Computed values

## orthorhombic Ge3O5F2 (Immm)
r²SCAN+rVV10 results
calculated density: 5.49 g/cm^3
energy relative to competing phases: 38 meV/atom
atomisation energy per atom: 4.85 eV atom⁻¹

## Si2P2S (P42/mnm)
r²SCAN results
calculated density: 2.12 g/cm^3
energy relative to competing phases: 57 meV/atom
atomisation energy per atom: 4.10 eV atom⁻¹

## hexagonal SmCdSn (P6_3/mmc)
r²SCAN results
calculated density: 7.98 g/cm^3
energy relative to competing phases: -18 meV/atom
Fermi-level density of states: 0.18 per eV per atom

## tetragonal YFeCoSi2 (I-4m2)
r²SCAN results
calculated density: 5.88 g/cm^3
energy relative to competing phases: 19 meV/atom
atomisation energy per atom: 5.22 eV atom⁻¹
Fermi-level density of states: 0.42 per eV per atom